DFT results

| compound | symmetry | case | theory | remark | γ$_{surf}$ [J m-2] | lab value |
|---|---|---|---|---|---|---|
| face-centered cubic platinum | - | (111) surface, film 9.0 angstroms in thickness | TM | - | 2.08 | Pt (Fm-3m): mean surface energy = 2.28 J/m² (polycrystal) |
| ScS | P63/mmc | (10-10) surface, 12.3 Å film | hybrid DFT (HSE06) | doubtful: it includes the strain energy of another functional's geometry | 0.92 | - |
| Mg2Zn2S3Te | Cm | (010) surface, 4.0 Å film | PET-MAD-S 1.6 (machine-learned potential) | - | 0.36 | - |
| Sr-Au-Zn-Sn compound SrAu$_{2}$ZnSn | I$\bar{4}$m2 | (100) surface, film 4.4 angstroms in thickness | hybrid DFT (HSE06) | doubtful: it includes the strain energy of another functional's geometry | 0.81 | - |
| Li-Au-Sn compound Li$_{2}$AuSn$_{2}$ | I4$_{1}$/amd | (001) surface, film 19.6 angstroms in thickness | BEEF-vdW | doubtful: it includes the strain energy of another functional's geometry | 0.93 | - |
| LaCoGeN | P4/nmm | (100) surface, 9.6 Å film | rev-vdW-DF2 | doubtful: it includes the strain energy of another functional's geometry | 1.67 | - |
| Mn2Sn3O8 | C2/m | (100) surface, 10.0 Å film | DFT (PBEsol) | - | 0.39 | - |
| Y$_{3}$PdAl$_{3}$Si$_{2}$ (yttrium palladium aluminum silicide) | P$\bar{6}$2m | (10$\bar{1}$0) surface, film 5.9 angstroms in thickness | hybrid DFT (HSE06) | doubtful: it includes the strain energy of another functional's geometry | 1.34 | - |
| Rh-Ni-Cu compound RhNi$_{4}$Cu$_{4}$ | I4/mmm | (001) surface, film 3.5 angstroms in thickness | hybrid DFT (HSE06) | doubtful: it includes the strain energy of another functional's geometry | 1.30 | - |
| SrAu2AgAl2 | P-3m1 | (11-20) surface, 8.8 Å film | r²SCAN+rVV10 | doubtful: it includes the strain energy of another functional's geometry | 1.16 | - |
| MgAgCl$_{3}$ (magnesium silver chloride) | P2$_{1}$/m | (110) surface, film 13.1 angstroms in thickness | DFT (PBEsol) | - | 0.20 | - |
| Au-Zn compound Au$_{3}$Zn | P$\bar{6}$m2 | (11$\bar{2}$0) surface, film 8.7 angstroms in thickness | DFT (r2SCAN) | - | 0.90 | - |
| Mg-La-Pd compound Mg$_{3}$La$_{2}$Pd$_{2}$ | C2/m | (100) surface, film 4.8 angstroms in thickness | rev-vdW-DF2 | doubtful: it includes the strain energy of another functional's geometry | 1.10 | - |
| Sc$_{2}$NiAl$_{4}$Ge$_{2}$ (scandium nickel aluminum germanide) | I4/mmm | (001) surface, film 9.3 angstroms in thickness | PET-OMat-S (machine-learned potential) | - | 0.89 | - |
| Ca-Mg-Al compound Ca$_{5}$Mg$_{4}$Al | P4/mmm | (101) surface, film 7.6 angstroms in thickness | MS0 | doubtful: it includes the strain energy of another functional's geometry | 0.71 | - |
| Rh-Sn compound Rh$_{3}$Sn | Pm$\bar{3}$m | (111) surface, film 11.3 angstroms in thickness | DFT (r2SCAN) | - | 1.42 | - |
| MgIrO$_{4}$ (magnesium iridium oxide) | P2$_{1}$/c | (001) surface, film 5.0 angstroms in thickness | DFT (PBEsol) | - | 1.29 | - |
| Ti-Pt-Pd-Au compound TiPtPdAu | I$\bar{4}$m2 | (100) surface, film 7.9 angstroms in thickness | hybrid DFT (HSE06) | doubtful: it includes the strain energy of another functional's geometry | 2.02 | - |
| CuZnAs (copper zinc arsenide) | P$\bar{3}$m1 | (0001) surface, film 14.4 angstroms in thickness | DFT (PBEsol) | - | 0.55 | - |
| Ba2SeTe | R-3m | (11-20) surface, 4.8 Å film | SevenNet-l3i5 (machine-learned potential) | - | 0.37 | - |
| Ba-Sr compound Ba$_{3}$Sr | Cmcm | (001) surface, film 3.4 angstroms in thickness | hybrid DFT (HSE06) | doubtful: it includes the strain energy of another functional's geometry | 0.34 | - |
| Ti$_{3}$MoN$_{2}$ (titanium molybdenum nitride) | C2/m | (110) surface, film 11.3 angstroms in thickness | hybrid DFT (HSE06) | doubtful: it includes the strain energy of another functional's geometry | 2.64 | - |
| CSi$_{7}$ | C2/m | (100) surface, film 11.2 angstroms in thickness | DFT (PBEsol) | - | -0.50 | - |
| D019 Ti$_{3}$In | - | (10$\bar{1}$0) surface, film 15.2 angstroms in thickness | DFT (PBEsol) | - | 1.85 | - |
| NaAgF$_{2}$ (sodium silver fluoride) | C2/m | (100) surface, film 10.9 angstroms in thickness | SevenNet-l3i5 (machine-learned potential) | - | 0.19 | - |
| Ti$_{2}$NiAs (titanium nickel arsenide) | P2$_{1}$/m | (010) surface, film 7.1 angstroms in thickness | hybrid DFT (HSE06) | doubtful: it includes the strain energy of another functional's geometry | 2.05 | - |
| Co-Cu-Sn compound CoCuSn$_{4}$ | P4/mmm | (101) surface, film 3.6 angstroms in thickness | HSE12s | doubtful: it includes the strain energy of another functional's geometry | 0.17 | - |
| TiTaSb (titanium tantalum antimonide) | I4/mmm | (001) surface, film 21.4 angstroms in thickness | r²SCAN+SOC | - | 0.83 | - |
| Zr$_{2}$Mo$_{2}$C$_{3}$ (zirconium molybdenum carbide) | R3m | (11$\bar{2}$0) surface, film 7.9 angstroms in thickness | PET-OMAD-S (machine-learned potential) | - | 2.69 | - |
| YPo | Fm$\bar{3}$m | (10$\bar{1}$0) surface, film 7.6 angstroms in thickness | DFT (r2SCAN) | - | 0.61 | - |
| dihafnium selenide | P6$_{3}$/mmc | (10$\bar{1}$0) surface, film 11.8 angstroms in thickness | optB86b-vdW | doubtful: it includes the strain energy of another functional's geometry | 2.34 | - |
| Au5BiS4 | P-1 | (100) surface, 8.1 Å film | PET-MAD-S 1.6 (machine-learned potential) | - | 0.22 | - |